Calculated properties

1. (112) tetragonal Mn-Ni-Zn compound MnNi₄Zn₃ surface [P4/mmm], slab: large: DFT (r2SCAN) H adsorption energy (r2SCAN) -0.83 eV, S adsorption energy (r2SCAN) -2.08 eV, E_ads(H) − E_ads(S) (r2SCAN) 1.25 eV
2. Ta4In [C2/m], (100) surface: DFT (r2SCAN) H adsorption energy (r2SCAN) -1.143 eV
3. Cu2MnGeTe4 [I-42m], (001) surface: DFT (r2SCAN) H adsorption energy (r2SCAN) 0.40 eV, N adsorption energy (r2SCAN) 2.06 eV, E_ads(H) − E_ads(N) (r2SCAN) -1.66 eV
4. NdNiP2 [I-4m2], (103) surface: DFT (r2SCAN) H adsorption energy (r2SCAN) -0.462 eV
5. Ti2C [I41/amd], (100) surface: DFT (r2SCAN) H adsorption energy (r2SCAN) -1.081 eV
6. (110) CsCl-type BeRh surface: DFT (r2SCAN) H adsorption energy (r2SCAN) -0.79 eV, S adsorption energy (r2SCAN) -2.293 eV, E_ads(H) − E_ads(S) (r2SCAN) 1.51 eV
7. cubic nickel indium oxide (Ni₂InO₄) [Fd3̄m], (311) surface: DFT (r2SCAN) H adsorption energy (r2SCAN) -1.61 eV, O adsorption energy (r2SCAN) 1.83 eV, E_ads(H) − E_ads(O) (r2SCAN) -3.43 eV
8. tetragonal tungsten boride (W₂B) [I4/mcm], (001) surface: DFT (r2SCAN) H adsorption energy (r2SCAN) -0.89 eV, Cl adsorption energy (r2SCAN) -2.18 eV, E_ads(H) − E_ads(Cl) (r2SCAN) 1.28 eV
9. monoclinic zirconium nitride (Zr₄N₅) [C2/m], (201) surface: DFT (r2SCAN) H adsorption energy (r2SCAN) -0.45 eV
10. NpPd2Si2 [I4/mmm], (112) surface: DFT (r2SCAN) H adsorption energy (r2SCAN) -0.44 eV, CO adsorption energy (r2SCAN) -1.21 eV, difference in adsorption energy (H minus CO) at the r2SCAN level 0.76 eV
11. (101̄0) GaNb₂C MAX phase surface: DFT (r2SCAN) H adsorption energy (r2SCAN) -0.47 eV
12. (112̄0) 211 MAX phase AlTa₂C surface: DFT (r2SCAN) H adsorption energy (r2SCAN) -1.35 eV
13. Mn3Ni7Ge2 [I4/mmm], (116) surface: DFT (r2SCAN) H adsorption energy (r2SCAN) -0.39 eV, Cl adsorption energy (r2SCAN) -1.74 eV, E_ads(H) − E_ads(Cl) (r2SCAN) 1.36 eV
14. (0001) 211 MAX phase AlNb₂C surface, slab: large: DFT (r2SCAN) H adsorption energy (r2SCAN) -1.31 eV
15. (110) tetragonal Fe-Co compound Fe₈Co surface [I4/mmm]: DFT (r2SCAN) H adsorption energy (r2SCAN) -0.79 eV, O adsorption energy (r2SCAN) -1.19 eV, E_ads(H) − E_ads(O) (r2SCAN) 0.40 eV
16. (110) cubic ordered Hf₀.₅Zr₀.₅Rh surface [Fm3̄m], slab: large: DFT (r2SCAN) H adsorption energy (r2SCAN) -0.683 eV